Calculated properties

formula & functional & remark & ΔE of reaction with adsorbates at infinite separation [eV] \\
\hline
the reaction cyclo[C(CH2CH2)CHCHCHCH]* → cyclo[C(CHCH2)CHCHCHCH]* + H* on Al/Ru-terminated RuAl(110) & r2SCAN+rVV10//rev-vdW-DF2 & not checked against measurements; the slab's lower magnetic state isn't used & -0.78 \\